Simulation summary

At the DFT (r2SCAN) level, Nb3Al2C(310) surface (P4_132) shows a work function Φ of 4.13 eV.